Calculated properties

| Formula | System | Method | Remark | ¹⁷O NMR quadrupolar coupling parameter C_Q [MHz] |
|---|---|---|---|---|
| a-InGaZnO₄ | O atom (bonded to 1 In and 2 Ga; 3.88 Å from the defect) at interstitial H (charge -1; as a hydroxyl; nearest metals In at 2.5 Å, Ga at 2.6 Å, Ga at 2.7 Å, In at 2.8 Å and Ga at 2.9 Å) | HSE06 on r2SCAN geometries | such values missed their lab check; a learned potential made the glass; metals trap two of the electrons, and in HSE06 such forms are almost never as stable as charge +1 | 6.23 |